First-principles data

At the r2SCAN+rVV10 level, tetragonal BiOBr(001) on a tetragonal Ga2AsP(001) [zincblende (100)] substrate shows a work of separation of 0.388 J/m², a shortest distance across the interface of 3.05 Å and a potential step due to the interface dipole of -0.382 eV.
At the r2SCAN+rVV10 level, P42/mnm RuO2(110) on Pm-3m Sc3InN(100) shows a work of separation of 6.09 J/m², a shortest distance across the interface of 2.08 Å and a ΔΦ (RuO2 relative to Sc3InN) of 2.11 eV.
According to r2SCAN+rVV10, hexagonal TaS2(0001) on a hexagonal ZrB2(10-11) substrate has a work of separation of 1.82 J/m², a shortest distance across the interface of 1.94 Å and a ΔΦ (TaS2 relative to ZrB2) of 2.04 eV.
According to r2SCAN meta-GGA, the Sr/BeTe(001) contact has an interfacial energy σ of -2.33 J/m².
According to r2SCAN+rVV10, B1 LiF(100) on a tetragonal LaCuOS(102) substrate, lattice match 2 has a work of separation of 0.534 J/m², a shortest distance across the interface of 1.95 Å and a potential step due to the interface dipole of -0.323 eV.
According to r2SCAN+rVV10 with HSE06 band edges, hexagonal perovskite Ba5Ta4O15(0001) with a hexagonal MoSe2(0001) overlayer has a valence-band edge of MoSe2 above that of Ba5Ta4O15 of 0.765 eV and a conduction-band edge of MoSe2 above that of Ba5Ta4O15 of -2.18 eV.
According to r2SCAN+rVV10, cubic SrF2(110) on a cubic KCl(100) substrate has a work of separation of 0.320 J/m², a shortest distance across the interface of 2.72 Å and a potential step due to the interface dipole of -0.440 eV.
According to r2SCAN+rVV10 with HSE06 band edges, body-centered cubic Mo(110) on a tetragonal LaOCl(001) substrate (remark: this method failed a lab check: a barrier's change between two metals on one substrate) has a Schottky barrier height for electrons of 1.47 eV and a Schottky barrier height for holes of 4.14 eV.
At the r2SCAN+rVV10 level, orthorhombic GeF2(100) on a monoclinic MgV2O6(001) substrate shows a work of separation of 0.443 J/m², a shortest distance across the interface of 1.79 Å and a potential step due to the interface dipole of 0.338 eV.
According to r2SCAN meta-GGA, BiInHf2O8 [#3] has a volume per atom of 12.7 Å^3/atom.
According to r2SCAN+rVV10 with HSE06 band edges, cubic CoAl2O4(100) with a cubic RbF(100) overlayer has a valence-band edge of RbF above that of CoAl2O4 of -2.01 eV and a conduction-band edge of RbF above that of CoAl2O4 of 0.645 eV.
According to r2SCAN meta-GGA, V4ZnAl [#123] has a volume per atom of 14.0 Å^3/atom.
According to r2SCAN meta-GGA, ZrGe2N4 [P-3m1] has an E_f of -0.61 eV atom⁻¹.
At the r2SCAN+rVV10 level, Pbcn FeAl3Si2(001) on Pnma SrSnO3(010) (remark: this method failed a lab check: work of separation) shows a work of separation of 3.25 J/m².
At the r2SCAN+rVV10 with HSE06 band edges level, orthorhombic AlO2H(100) with a tetragonal GeO2(100) overlayer shows a valence-band edge of GeO2 above that of AlO2H of -0.162 eV and a conduction-band edge of GeO2 above that of AlO2H of -4.26 eV.
At the r2SCAN+rVV10 level, cubic RbI(100) on a hexagonal BeO(10-10) substrate shows a work of separation of 0.270 J/m², a shortest distance across the interface of 3.01 Å and a potential step due to the interface dipole of -0.176 eV.
At the r2SCAN+rVV10 level, bilayer black P shows a work of separation of 0.380 J/m², a shear stiffness per unit area of 16.3 GPa/nm and a vdW gap between facing atomic planes of 3.24 Å.
According to r2SCAN meta-GGA, Ti3In [#139] (NM calculation) has a volume per atom of 18.0 Å^3/atom.
According to r2SCAN meta-GGA, the Zr2Ta2GaB6(10-14) surface [#187] has a surface energy γ of 2.67 J/m².
At the r2SCAN+rVV10 level, scheelite-type CaZnF4(001) on a M'-type GdTaO4(001) substrate shows a work of separation of 1.98 J/m², a shortest distance across the interface of 1.96 Å and a potential step due to the interface dipole of -0.400 eV.
At the r2SCAN meta-GGA level, CoNi3Si8 [#221] shows a volume per atom of 12.8 Å^3/atom.
According to r2SCAN+rVV10, orthorhombic Ni2Si(001) on an α-GaF3(10-14) substrate (remark: this method failed a lab check: work of separation) has a work of separation of 1.23 J/m².
At the r2SCAN meta-GGA level, FeB-type hafnium monosilicide shows a bulk modulus of 159 GPa.
According to r2SCAN+rVV10, bct In(110) on a cubic C(100) substrate, lattice match 3 has a shortest distance across the interface of 2.21 Å.
According to r2SCAN+rVV10, P-3m1 MgCl2(0001) on P63mc CdS(11-20) has a work of separation of 0.159 J/m², a shortest distance across the interface of 3.38 Å and a potential step due to the interface dipole of -0.111 eV.
According to r2SCAN+rVV10 with HSE06 band edges, MgCu2-type YPt2(110) on a cubic Ge(110) substrate (remark: this method failed a lab check: a barrier's change between two metals on one substrate) has a Schottky barrier height for electrons of 0.716 eV and a Schottky barrier height for holes of -0.0454 eV.
According to r2SCAN+rVV10, B1 MgO(100) on an orthorhombic Ba3P4(010) substrate, lattice match 2 has a work of separation of 0.439 J/m², a shortest distance across the interface of 2.77 Å and a potential step due to the interface dipole of -0.0637 eV.
At the r2SCAN meta-GGA level, DyRu2Si2 [#139] shows an E_f of -0.98 eV atom⁻¹.
At the r2SCAN+rVV10 level, Fd-3m ZrW2(110) on F-43m AlP(110) (remark: this method failed a lab check: work of separation) shows a work of separation of 3.56 J/m².
At the r2SCAN+rVV10 with HSE06 band edges level, face-centered cubic Au(100) on a defect chalcopyrite ZnIn2Se4(100) substrate (remark: this method failed a lab check: a barrier's change between two metals on one substrate) shows a Schottky barrier height for electrons of 0.698 eV and a Schottky barrier height for holes of 1.12 eV.
According to r2SCAN+rVV10 with HSE06 band edges, rhombohedral perovskite LaCuO3(01-12) on a cubic SrTiO3(100) substrate, lattice match 3 (remark: this method failed a lab check: a barrier's change between two metals on one substrate) has a Schottky barrier height for electrons of 1.03 eV and a Schottky barrier height for holes of 2.30 eV.
At the r2SCAN+rVV10 with HSE06 band edges level, tetragonal TaO2(110) on a hexagonal CdS(10-10) substrate (remark: this method failed a lab check: a barrier's change between two metals on one substrate) shows a Schottky barrier height for electrons of -0.0653 eV and a Schottky barrier height for holes of 2.26 eV.